Y2InCl7 (Pnma)
functional: HSE06 hybrid DFT
ε_inf: 3.39
optical refractive index: 1.84
birefringence δ: 0.061
reflectivity below the band gap: 0.088
electronic polarisability: 28.5 Å³ per formula unit

YRhGa (Pnma)
functional: r2SCAN meta-GGA
Y RMS displacement per axis at 0 K: 0.041 Å
Rh RMS displacement per axis at 0 K: 0.040 Å
Ga RMS displacement per axis at 0 K: 0.044 Å

ZnMnGa4S8 (C2), at 300 K
functional: r2SCAN meta-GGA
lattice thermal conductivity along the a axis within a single 100 nm grain: 4.3 W m-1 K-1
grain-interior phonon thermal conductivity parallel to b at 100 nm grain size: 6.1 W m-1 K-1
phonon thermal conductivity in the c direction inside one 100 nm grain: 3.9 W m-1 K-1

Sr3CaS4 (P4/mmm), at 300 K
functional: r²SCAN+rVV10
100 × F_cubic/F_harmonic at classical thermal displacements: 17
100 × τ_4ph⁻¹/τ_total⁻¹ for heat-carrying modes: 8
percentage contribution of tunneling to thermal conductivity: 1

P4ON6 (Pnnm), holes
functional: HSE06 + SOC
Seebeck coefficient at 600 K and a carrier concentration of 1e+18 cm⁻³: 821 μV/K
Seebeck coefficient at 600 K and a carrier concentration of 1e+19 cm⁻³: 623 μV/K
Seebeck coefficient at 600 K and a carrier concentration of 1e+20 cm⁻³: 425 μV/K
Seebeck coefficient at 600 K and a carrier concentration of 1e+21 cm⁻³: 228 μV/K

HoCuIn (P-62m)
functional: r2SCAN meta-GGA
F_vib including zero-point energy at 50 K: 21 meV atom⁻¹
F_vib including zero-point energy at 100 K: 15 meV atom⁻¹
F_vib including zero-point energy at 200 K: -11 meV atom⁻¹
F_vib including zero-point energy at 298 K: -49 meV atom⁻¹
F_vib including zero-point energy at 600 K: -208 meV atom⁻¹
F_vib including zero-point energy at 1000 K: -480 meV atom⁻¹

MgB (R-3m)
functional: r²SCAN+rVV10
maximum phonon frequency: 860 1/cm
arithmetic mean of the phonon frequencies: 422 1/cm
Debye temperature ΘD based on the mean phonon frequency ⟨ω⟩: 810 K
widest gap in the phonon density of states: 27 1/cm
zero-point energy: 78.5 meV atom⁻¹
specific heat capacity at constant volume cV (T = 298 K): 1.00 J/(g K)

Ba3SrSb2O9 (P-1)
functional: r2SCAN meta-GGA
average self-force constant of Ba: 80 N/m
average self-force constant of Sr: 176 N/m
average self-force constant of Sb: 601 N/m
average self-force constant of O: 179 N/m

Ag4TeO5 (C2/c)
functional: r2SCAN meta-GGA
dNN(Te–O): 1.90 Å
dNN(Ag–O): 2.17 Å

NaAlF4 (Cmcm)
functional: r2SCAN meta-GGA
strongest infrared line wavenumber: 607 1/cm
intensity of the strongest IR band: 341 km/mol
infrared intensity sum: 1690 km/mol
highest polar LO phonon frequency: 751 1/cm

LiMgAsO4 (Pnma)
functional: r2SCAN meta-GGA
ε_inf: 2.86
ionic permittivity: 4.88
optical refractive index: 1.69
birefringence δ: 0.046
reflectivity below the band gap: 0.066
electronic polarisability: 6.88 Å³ per formula unit

Au7P10I (P-31m), at 300 K
functional: r2SCAN meta-GGA
lattice thermal conductivity: 3.2 W m-1 K-1
lattice thermal conductivity without isotope scattering: 3.2 W m-1 K-1
κL at 100 nm grain size: 2.3 W m-1 K-1
lattice thermal diffusivity αL: 1.8 mm²/s
volumetric specific heat at constant volume: 1.74 MJ/(m³ K)
anharmonic linewidth/frequency (heat-capacity-weighted, %): 1.5

ErBi2O4I (P4/mmm), electrons
functional: HSE06 hybrid DFT
Seebeck coefficient at 300 K and a carrier concentration of 1e+18 cm⁻³: -314 μV/K
Seebeck coefficient at 300 K and a carrier concentration of 1e+19 cm⁻³: -136 μV/K
Seebeck coefficient at 300 K and a carrier concentration of 1e+20 cm⁻³: -36 μV/K

Ba2LaTaO6 (C2/m), electrons
functional: HSE06 + SOC
Seebeck coefficient at 900 K and a carrier concentration of 1e+18 cm⁻³: -727 μV/K
Seebeck coefficient at 900 K and a carrier concentration of 1e+19 cm⁻³: -529 μV/K
Seebeck coefficient at 900 K and a carrier concentration of 1e+20 cm⁻³: -333 μV/K
Seebeck coefficient at 900 K and a carrier concentration of 1e+21 cm⁻³: -158 μV/K

α-GeS
functional: r²SCAN+rVV10
maximum phonon frequency: 338 1/cm
arithmetic mean of the phonon frequencies: 183 1/cm
Debye temperature ΘD based on the mean phonon frequency ⟨ω⟩: 350 K
widest gap in the phonon density of states: 68 1/cm
zero-point energy: 34.0 meV atom⁻¹
specific heat capacity at constant volume cV (T = 298 K): 0.441 J/(g K)

Li2O2 (P-62m), holes
functional: HSE06 + SOC
Seebeck coefficient at 600 K and a carrier concentration of 1e+18 cm⁻³: 756 μV/K
Seebeck coefficient at 600 K and a carrier concentration of 1e+19 cm⁻³: 558 μV/K
Seebeck coefficient at 600 K and a carrier concentration of 1e+20 cm⁻³: 361 μV/K
Seebeck coefficient at 600 K and a carrier concentration of 1e+21 cm⁻³: 176 μV/K

BaUTe4 (C2/m), at 300 K
functional: r²SCAN+rVV10
100 × F_cubic/F_harmonic at classical thermal displacements: 20
100 × τ_4ph⁻¹/τ_total⁻¹ for heat-carrying modes: 11
percentage contribution of tunneling to thermal conductivity: 11

A15 Nb3Si (Pm-3n), at 300 K
functional: r2SCAN meta-GGA
median mean free path (MFP) of heat-conducting phonons: 71 nm
median group speed of heat-conducting phonon modes: 3.1 km/s
τ_median of heat-conducting phonons: 21 ps

Ba2Cu2ZrSe5 (C2/m)
functional: r²SCAN+rVV10
√⟨u_a²⟩ of Ba at 298 K: 0.111 Å
Ba rms displacement from equilibrium along b, ⟨u_b²⟩^(1/2), at 298 K: 0.092 Å
298 K rms displacement ⟨u_c²⟩^(1/2) of barium atoms: 0.130 Å
√⟨u_a²⟩ of Cu at 298 K: 0.116 Å
Cu rms displacement from equilibrium along b, ⟨u_b²⟩^(1/2), at 298 K: 0.132 Å
298 K rms displacement ⟨u_c²⟩^(1/2) of copper atoms: 0.116 Å

Li4WO5 (P-1)
functional: r2SCAN meta-GGA
maximum phonon frequency: 859 1/cm
zone-center wavenumber νLO of the highest longitudinal mode: 858 1/cm
arithmetic mean of the phonon frequencies: 390 1/cm
Debye temperature ΘD based on the mean phonon frequency ⟨ω⟩: 749 K
widest gap in the phonon density of states: 0 1/cm
zero-point energy: 72.6 meV atom⁻¹

MnRh2Se4 (Fd-3m)
functional: r²SCAN and HSE06
strongest infrared line wavenumber: 255 1/cm
intensity of the strongest IR band: 151 km/mol
infrared intensity sum: 322 km/mol
highest polar LO phonon frequency: 258 1/cm

Cu2NiSiO5 (C2/m)
functional: r²SCAN+U and HSE06
strongest infrared line wavenumber: 946 1/cm
intensity of the strongest IR band: 844 km/mol
infrared intensity sum: 5166 km/mol
highest polar LO phonon frequency: 1017 1/cm

YRu2Si2 (I4/mmm)
functional: r2SCAN meta-GGA
average self-force constant of Y: 86 N/m
average self-force constant of Ru: 270 N/m
average self-force constant of Si: 208 N/m

α-PtO2 (P-3m1), at 300 K
functional: r²SCAN+rVV10
median velocity of phonons carrying heat along the best-conducting direction: 3.5 km/s
median phonon lifetime (heat-carrying modes, κ_max direction): 64 ps